Simulation summary

Crystal; Case; Functional; Remark; C_Q (e²qQ/h) of ¹⁷O [MHz]; Quadrupolar asymmetry
amorphous form of InGaZnO4; "O atom (neighbours Ga at 1.85 Å (which has 4 O), In at 2.19 Å (6 O), In at 2.23 Å (6 O), In at 2.63 Å (6 O); 3.93 Å from the defect) at an O vacancy (charge +2; the missing O was bonded to 2 Ga and 1 Zn; nearest metals Ga at 2.3 Å, Zn at 2.4 Å, Ga at 2.4 Å, Ga at 3.1 Å and In at 3.5 Å)"; r2SCAN; "such values missed their lab check; a learned potential made the glass"; 4.10; 0.07